Computed values

tetragonal Ta5Nb4V in #123 | DFT-r2SCAN | formation energy 0.0 eV per atom
tetragonal Ti2Bi in #139 | DFT-r2SCAN | formation energy -0.2 eV per atom